1. Al2LuLaO6 (R32), under uniaxial strain of +2% in the [0001] direction, other dimensions fixed: DFT-PBEsol calculated E_gap 4.82 eV
2. CuF2, two-dimensional crystal: PBE+U conduction band minimum below the vacuum level 5.52 eV